## trigonal GdYO$_2$S [No. 156]
HSE results
theoretical energy gap: 4.12 eV

## monoclinic KNaHgI$_4$ [No. 11]
r²SCAN+rVV10 results
formation energy per atom: -1.01 eV/atom